formula, space group, case, functional, remark, result
AuPO2, R-3m, -, DFT (PBE), doubtful, density of electronic states g(E) within roughly 0.2 eV on either side of the Fermi level 0.070 states/eV per atom
Nb3Ta2CN4, "I4/mmm, #139", -, DFT (PBE), -, density of electronic states g(E) within roughly 0.2 eV on either side of the Fermi level 0.420 states/eV per atom
ordered W0.5Mo0.5Te2, -, "2D sheet, +1% biaxial strain in its plane", PBEsol+SOC, doubtful, density of electronic states g(E) within roughly 0.2 eV on either side of the Fermi level 0.187 states/eV per atom
full-Heusler Ru2MnSi, -, -, DFT (PBE), not the ground state, density of electronic states g(E) within roughly 0.2 eV on either side of the Fermi level 0.580 states/eV per atom; average band velocity magnitude at E_F 2.968 10⁵ m/s; degree of spin polarisation around E_F 95.60 %; highest spin magnetic moment among all atomic sites 2.788 μ_B
WZrHf2C4, "C2/m, #12", -1.5% biaxial strain in the (100) plane, LAK, -, density of electronic states g(E) within roughly 0.2 eV on either side of the Fermi level 0.268 states/eV per atom
WTi, "Pm-3m, #221", "+2.4% uniaxial strain along [111], other dimensions held", PW91, -, density of electronic states g(E) within roughly 0.2 eV on either side of the Fermi level 1.740 states/eV per atom; average band velocity magnitude at E_F 4.281 10⁵ m/s
Pt3Ir3Mn2B2, "P4mm, #99", -, DFT (PBEsol), -, density of electronic states g(E) within roughly 0.2 eV on either side of the Fermi level 0.495 states/eV per atom; degree of spin polarisation around E_F 30.52 %; highest spin magnetic moment among all atomic sites 4.185 μ_B
ordered NbSSe0.5Te0.5, "P3m1, #156", -, DFT-LDA, -, density of electronic states g(E) within roughly 0.2 eV on either side of the Fermi level 1.005 states/eV per atom
MnTe (manganese monotelluride), -, 2D sheet, DFT (PBE), not the ground state, density of electronic states g(E) within roughly 0.2 eV on either side of the Fermi level 0.634 states/eV per atom; degree of spin polarisation around E_F 52.63 %; highest spin magnetic moment among all atomic sites 1.623 μ_B
HfTiCN, "R3m, #160", -1% uniaxial strain along [11-20], rSCAN, -, density of electronic states g(E) within roughly 0.2 eV on either side of the Fermi level 0.297 states/eV per atom; average band velocity magnitude at E_F 6.742 10⁵ m/s
GaAgCaSb2, "P3m1, #156", -, LAK, -, density of electronic states g(E) within roughly 0.2 eV on either side of the Fermi level 0.213 states/eV per atom
CoAgAl, I4mm, -, DFT (PBEsol), -, density of electronic states g(E) within roughly 0.2 eV on either side of the Fermi level 0.479 states/eV per atom; average band velocity magnitude at E_F 4.293 10⁵ m/s; Hill-averaged shear modulus G_H 64.33 GPa; E_VRH 168.6 GPa; elastic stiffness constant C11 223.9 GPa; elastic stiffness constant C12 107.3 GPa